crystal & case & theory & remark & result \\
\hline
a-HfO2/a-SiO2 stack & Hf atom (bonded to 6 O at 1.97 to 2.73 Å; 2.1 Å from the defect's centre; 4.8 Å into the amorphous HfO2 from the other interface) at an O vacancy (charge +1; spin moment 1 μB; 5.5 Å into the amorphous HfO2 from the interface) in a stack & HSE06 ΔSCF & atoms' shifts narrowly missed their lab check; one small model of the interface; the mean of any spin-split line; the frozen core made Hf's shifts 21% too large in test molecules & core-level shift (CLS) of Hf 4f from its mean binding energy inside the pristine (defect-free) amorphous HfO2 -0.65 eV \\
monoclinic HfO2 & La–Zr complex (LaHf–ZrHf), charge -1, atom: Hf with 7 O at 2.04 to 2.25 Å, 3.4 Å from the defect & PBEsol ΔSCF on r2SCAN geometries & such values missed their lab check, which had only other elements; the frozen core may make Hf's shifts 10 to 20% too large & Hf 4f binding energy shift with respect to the pristine bulk -0.34 eV \\